Calculated properties

Crystal & Space group & Method & E(VB) − E(VB−1) [eV] \\
\hline
Cs2MgI3Br & Immm & r2SCAN+rVV10 & 0.01 \\
tellurobismuthite (Bi$_2$Te$_3$) & - & r2SCAN+rVV10 & 0.40 \\
half-Heusler HfCoBi & F$\bar{4}$3m, no. 216 & r²SCAN & 0.00 \\
strontium technetium hydride (Sr$_3$TcH$_7$) & P6$_3$/mmc, no. 194 & r²SCAN & 0.00 \\
thallium thorium selenide (Tl$_2$ThSe$_3$) & C2/m, no. 12 & r2SCAN+rVV10 & 0.26 \\
hilgardite-1A (Ca2B5O9Cl·H2O) & P1 & r²SCAN & 0.17 \\
YHS & P$\bar{6}$m2, no. 187 & r²SCAN & 1.27 \\
strontium lanthanum copper selenide (SrLaCuSe$_3$) & Pnma, no. 62 & r2SCAN+rVV10 & 0.02 \\
cesium molybdenum rhenium oxide (Cs$_3$MoReO$_8$) & R3m, no. 160 & r²SCAN & 0.00 \\
magnesium indium aluminum sulfide (MgInAlS$_4$) & I$\bar{4}$, no. 82 & r²SCAN & 0.24 \\
V2O5 & P21/c & r2SCAN+rVV10 & 0.00 \\
PbIBr & P3m1, no. 156 & r2SCAN+rVV10 & 0.52 \\
sodium magnesium vanadium oxide (NaMg$_2$V$_3$O$_{10}$) & P$\bar{1}$, no. 2 & r²SCAN & 0.17 \\
sodium silver chloride (Na$_3$AgCl$_4$) & I4/mmm, no. 139 & r²SCAN & 0.49 \\
francium tantalum fluoride (FrTaF$_6$) & R$\bar{3}$, no. 148 & r²SCAN & 0.00 \\
Ca3SnCl8 & R-3m & r2SCAN+rVV10 & 1.43 \\
LaCu(SO$_4$)$_2$ & P$\bar{3}$m1, no. 164 & r²SCAN & 0.00 \\
CsPbYBr6 & P312 & r2SCAN+rVV10 & 0.56 \\
Li$_3$Mg$_2$SbS$_6$ & C2/m, no. 12 & r²SCAN & 0.02 \\
C$_{28}$H$_{26}$Cl$_6$N$_4$Pt & P$\bar{1}$, no. 2 & r2SCAN+rVV10 & 0.07 \\
strontium dysprosium silver selenide (SrDyAgSe$_3$) & P2$_1$/m, no. 11 & r2SCAN+rVV10 & 0.21 \\
NdGeBO5 & P21/c & r²SCAN & 0.00 \\
C18H6F18N2 & P-1 & r2SCAN+rVV10 & 0.02 \\
rubidium potassium iridium chloride (Rb$_2$KIrCl$_6$) & P$\bar{3}$m1, no. 164 & r2SCAN+rVV10 & 0.00 \\
HoMoO4Cl & C2/m & r²SCAN & 0.24 \\
BeIn$_2$Po$_4$ & I$\bar{4}$, no. 82 & r2SCAN+rVV10 & 0.00 \\
zinc beryllium oxide (Zn$_3$BeO$_4$) & Pmn2$_1$, no. 31 & r²SCAN & 0.00 \\
Pm3TmS6 & R-3 & r2SCAN+rVV10 & 0.00 \\
sodium palladium telluride (Na$_2$PdTe$_2$) & Cmc2$_1$, no. 36 & r2SCAN+rVV10 & 0.02 \\
RbCaICl$_2$ & P4/mmm, no. 123 & r2SCAN+rVV10 & 0.00 \\
thallium lead zirconium selenide (Tl$_2$PbZrSe$_4$) & C2/c, no. 15 & r2SCAN+rVV10 & 0.84 \\
C24H22N4O8S2 & P-1 & r2SCAN+rVV10 & 0.02 \\